First-principles data

MACE-MPA-0 (machine-learned potential) gives Fe2Pd8Ag (C2/m) a mean atomic volume of 15.2 A^3/atom.
AM05 gives Sc6As2Se3S (C2) an electronic DOS in a window of about ±0.4 eV centered on the Fermi energy of 0.473 states/eV per atom.
PBEsol+DMFT gives Ti2Cr2CN3 (R-3m) a largest long-lived d-shell local moment in the paramagnetic state of 1.589 μB and a largest equal-time local magnetic moment of any d shell of 2.371 μB.
mBEEF predicts that iridium on the cobalt site in AuCoS2 (P63/mmc) (1 out of 8) (remark: doubtful: it includes the strain energy of another functional's geometry) has a substitution energy of 0.67 eV.